compound, symmetry, method, remark, E_form [eV/atom]
LiCdPtSn, #216, MACE-MPA-0 (machine-learned potential), -, -0.5
Ti2MoPtSi4, #6, PBEsol, -, -0.5
Ge2SSe, #31, r²SCAN, doubtful: it includes the strain energy of another functional's geometry, -0.2
In2GaAlO6, R3, SevenNet-l3i5 (machine-learned potential), -, -1.9